At the rev-vdW-DF2//r²SCAN+rVV10 level, the reaction Ge-O-H* + Zr(NMe2)4 → Ge-O-Zr(NMe2)3* + HNMe2 (next cycle's ligand exchange; following O-H* + GeCl4 → O-GeCl3* + HCl and then O-GeCl3* + H2O → O-GeCl2(OH)* + HCl and then O-GeCl2(OH)* + H2O → O-GeCl(OH)2* + HCl and then O-GeCl(OH)2* + H2O → O-Ge(OH)3* + HCl; the grafted Ge is bonded to one O of the surface) on low-cristobalite SiO₂(101) carrying 4.9 single (Q³) SiOH groups per 100 Å² (1.63 nm² cell) (remark: not checked against measurements) shows an E_ads before reaction (negative = bound) of -1.52 eV, a ΔE from infinitely separated reactants to infinitely separated products of -1.26 eV, a reaction energy from separated reactants to separated products at the most favorable site found of -1.40 eV, an energy of the adsorbed products relative to the separated reactants, prior to desorption of -1.83 eV and a gaseous product desorption energy of 0.57 eV.